Calculated properties

- α-cristobalite SiO2(101) with 4.9 single silanols per nm², band of the O-H stretch of weakly hydrogen-bonded OH bonded to Si (the lower in wavenumber of 2 such; 2 modes per cell) at the reacting site before the step O-H* + HfCp(NMe2)3 → O-Hf(C5H5)(NMe2)2* + HNMe2, 1.6 nm² cell: PBEsol (remark: not checked against measurements; rough, from few k-points) infrared intensity per cell, sum of the two in-plane polarizations 1100 km/mol